Computed values

harmonic transition-state theory on rev-vdW-DF2 predicts that Mo(CH2CHCH2)(CO)* dissociation into Mo(CO)* and CH2CHCH2* on Mo(321) (remark: this method missed its lab check on barriers) has a log10 k_f(200 °C) in s⁻¹ of 6.6, a log10 k_f(300 °C) in s⁻¹ of 7.6, a log10 k_f(400 °C) in s⁻¹ of 8.3 and a log10(k_rev/s⁻¹) at 300 °C, per site at unit coverages of 8.7.